Computed values

Task: estimate the HSE06 result for a (112̄0)-oriented Al₂CuNi surface [R3m, #160] (slab thickness = 5.5 Å).
Answer: computed band gap 0.0 eV

Task: estimate the PBEsol+DMFT result for a (0 1 0)-oriented surface of dinickel silicide (Ni₂Si) [Pmmn, #59] (slab thickness = 3.8 Å).
Answer: largest lasting moment of a d shell in the paramagnet 0.169 μB, largest instantaneous moment of a d shell 0.985 μB and mass enhancement of the quasiparticles 1.475

Task: estimate the MS-PBEl result for substitutional indium on the germanium site (In_Ge) in Al₄Pt₃Sr₂Ge [P4̄m2, #115] (1 out of 4) (remark: doubtful: it includes the strain energy of another functional's geometry).
Answer: substitution energy 0.3 eV

Q: What does LDA give for Au₂MgCa [R3̄m, #166]?
A: The density of states within about 0.2 eV of the Fermi level is 0.461 states/eV per atom and the mean Fermi velocity is 7.485 10⁵ m/s.

Q: What does mBEEF give for Sr₂GeAs₂ [P2₁/c, #14] (remark: doubtful)?
A: The refractive index at 589 nm is 3.555.

Task: estimate the r2SCAN+D3(BJ)-ATM result for Sc₄GeO₈ [C2/m, #12].
Answer: volume 12 Å³ per atom

Q: What does HSE12s give for a (112̄0)-oriented KCs₂I₃ surface [P3̄m1, #164] (slab thickness = 5.2 Å)?
A: The computed band gap is 4.6 eV.

Task: estimate the WC result for a (0 1 0)-oriented SnPb₅Te₆ surface [C2/m, #12] (slab thickness = 6.8 Å).
Answer: work function 4.1 eV